## CdZn3O4 (P-43m)
DFT-LDA results
lowest optical phonon at the zone centre (negative if imaginary): 95.51 cm⁻¹

## SiGe (P3m1), under biaxial strain of +2% in the (10-10) plane, other dimensions fixed
PET-MAD-S 1.6 (machine-learned potential) results
lowest optical phonon at the zone centre (negative if imaginary): 69.28 cm⁻¹

## delta-LiAlO2
GGA-PBEsol results
lowest optical phonon at the zone centre (negative if imaginary): 187.4 cm⁻¹
mean electronic relative permittivity: 3.213
long-wavelength refractive index (mean over directions): 1.793
birefringence (extraordinary less ordinary index): 0.011
observed: LiAlO2 (phase not stated): refractive index = 1.6223 (at 589 nm, middle principal value)

## InGa3Te4 (P3m1)
DFT-LDA results
lowest optical phonon at the zone centre (negative if imaginary): 17.12 cm⁻¹

## InBPAs (R3m)
GGA-PBEsol results
lowest optical phonon at the zone centre (negative if imaginary): 69.32 cm⁻¹

## Ga5P4As (I-4)
PET-OMat-S+D3(BJ) (machine-learned potential) results
lowest optical phonon at the zone centre (negative if imaginary): 101.5 cm⁻¹

## GeSn5C2 (R3m)
PET-MAD-S 1.6 (machine-learned potential) results
lowest optical phonon at the zone centre (negative if imaginary): 13.67 cm⁻¹

## CSi3 (P-4m2), 6 GPa
GGA-PBE results
lowest optical phonon at the zone centre (negative if imaginary): 177.8 cm⁻¹

## Sn3Ge (P-4m2)
GGA-PBE results
lowest optical phonon at the zone centre (negative if imaginary): 42.18 cm⁻¹

## Cs2CuAlI6 (Fm-3m)
GGA-PBE results
lowest optical phonon at the zone centre (negative if imaginary): -54.00 cm⁻¹

## tetragonal SrTiO3 (I4/mcm)
GGA-PBEsol results
remark: doubtful
lowest optical phonon at the zone centre (negative if imaginary): -48.10 cm⁻¹

## VN (P-6m2), using the TaN cell parameters
r²SCAN results
lowest optical phonon at the zone centre (negative if imaginary): 110.6 cm⁻¹

## B2CS (R3m)
GGA-PBEsol results
lowest optical phonon at the zone centre (negative if imaginary): 276.4 cm⁻¹

## wurtzite ZnS (P63mc)
GGA-PBE results
lowest optical phonon at the zone centre (negative if imaginary): 67.53 cm⁻¹
mean electronic relative permittivity: 5.847
observed: ZnS (phase not stated): electronic permittivity = 5.07 (300 K)

## GeSiO4 (Cmmm), (001) plane strained biaxially by +2%
GGA-PBEsol results
lowest optical phonon at the zone centre (negative if imaginary): 186.4 cm⁻¹
mean electronic relative permittivity: 3.936

## WO3 (P-421m), uniaxially strained by +1.5% along [110], zero transverse strain
MACE-MPA-0 (machine-learned potential) results
lowest optical phonon at the zone centre (negative if imaginary): 50.35 cm⁻¹